PBE run on NiMn₆Nb₄Ta₂ [R3̄m, No. 166] finished: largest spin moment on one atom = 0.000 μB